Computed values

## sapphire (aluminium oxide), Ca_Al-C_Al complex, charge -3, spin 1/2, about C1 symmetry, nucleus: Ca with 6 O at 2.06 to 2.40 Å and 1 C at 2.75 Å, part of the defect, 2.75 Å from the atom with the most spin
HSE06 results
⁴³Ca quadrupolar coupling constant CQ: -5.15 MHz
η: 0.31
N↑ − N↓ in the atom's Voronoi cell: 0.001 electrons
d contribution to the site's PAW-sphere spin magnetisation: 0.001 electrons

## hexagonal gallium(III) nitride, Ca_Ga-As_N complex, charge +2, spin 1/2, about C1 symmetry, nucleus: Ca with 6 N at 2.17 to 2.65 Å and 2 Ga at 2.55 to 2.66 Å, part of the defect, 2.76 Å from the atom with the most spin
DD-PBE0 on HSE06 geometries results
⁴³Ca quadrupolar coupling constant CQ: 3.33 MHz
N↑ − N↓ in the atom's Voronoi cell: 0.019 electrons

## cubic yttrium(III) oxide (space group Ia-3, no. 206), Hf_Y-Ca_Y complex, charge -1, spin 1/2, on the Y site with 6 O at a mean 2.28 Å and the Y site with 6 O at a mean 2.28 Å, about C1 symmetry, nucleus: Ca with 6 O at 2.35 to 2.46 Å, part of the defect, 5.4 Å from the atom with the most spin
HSE06 results
⁴³Ca quadrupolar coupling constant CQ: -4.25 MHz
η: 0.20
N↑ − N↓ in the atom's Voronoi cell: 0.000 electrons

## beta-gallia, Ca_Ga-C_O complex, charge 0, spin 1/2, on the O site with 3 Ga at a mean 1.91 Å and the Ga site with 6 O at a mean 2.00 Å, about C1 symmetry, nucleus: Ca with 5 O at 2.16 to 2.34 Å and 1 C at 2.58 Å, part of the defect, 2.58 Å from the atom with the most spin
DD-PBE0 on HSE06 geometries results
⁴³Ca quadrupolar coupling constant CQ: -5.42 MHz
N↑ − N↓ in the atom's Voronoi cell: 0.039 electrons